First-principles data

DFT-r2SCAN predicts that an O atom (bonded to 3 In and 1 Ga; to 2 In and 1 Ga without the defect; 3.85 Å from the defect) at interstitial H (charge +1; as a hydroxyl; nearest metals In at 2.4 Å, In at 2.7 Å, Zn at 2.8 Å, Ga at 2.8 Å and In at 2.9 Å) in InGaZnO4 in the amorphous phase (remark: such values missed their lab check; a learned potential made the glass) has a ¹⁷O quadrupolar coupling constant C_Q of 2.54 MHz and an EFG tensor asymmetry of 0.70.
HSE06 ΔSCF on r2SCAN+rVV10 geometries gives a Hf atom (in C9H17HfN2; bonded to 2 N and 5 C, and to 3 O of the surface) of the adsorbed product of the step HfCp(NMe2)3 → Hf(C5H5)(NMe2)2* + NMe2* on bare (-111) surface of monoclinic HfO2 (at a coverage of 0.76/nm²) (remark: its lab check passed, but had no case like this; the product may have lower forms; less sure for a transition metal in a compound) a binding energy offset of the hafnium 4f7/2 photoemission peak from the substrate's own peak of 0.07 eV.
transition-state theory on HSE06-D3(BJ)//r2SCAN+rVV10 predicts that the reaction Mg-O-H* + Hf(NMe2)4 → Mg-O-Hf(NMe2)3* + HNMe2 (next cycle's ligand exchange; following O-H* + MgCp2 → O-Mg(C5H5)* + CpH and then O-Mg(C5H5)* + H2O → O-Mg(OH)* + CpH; the grafted Mg is bonded to two O and one OH of the surface) on low-cristobalite SiO2(101) with 4.9 single silanol groups per square nanometre (1.63 nm² slab cell) (remark: r2SCAN+rVV10 missed its lab check on barriers; a barrierless path may exist; a lower path may exist; other bonds change too; the products lie above the transition state; the reference surface relaxed to a lower form) has a log k (base 10, s⁻¹) referenced to the adsorbed state, T = 100 °C of 5.1, a log k (base 10, s⁻¹) referenced to the adsorbed state, T = 200 °C of 6.7, a log k (base 10, s⁻¹) referenced to the adsorbed state, T = 300 °C of 7.7 and a log k (base 10, s⁻¹) referenced to the adsorbed state, T = 400 °C of 8.4.
transition-state theory on rev-vdW-DF2//r2SCAN+rVV10 predicts that the reaction aniline → C6H6N* + H* (by C-H scission) on Ru(0001), with a full layer of H in fcc hollows (1.01 nm² cell, gas at 10 Pa) (remark: this method missed its lab check on sticking probabilities; assumes that the H is carried off; with estimated vibrations) has a log10(net TOF / s⁻¹) at 150 °C, without competing reactions of -16.7, a log10(net TOF / s⁻¹) at 250 °C, without competing reactions of -13.5, a log10(net TOF / s⁻¹) at 350 °C, without competing reactions of -11.4 and a log10(net TOF / s⁻¹) at 450 °C, without competing reactions of -9.8.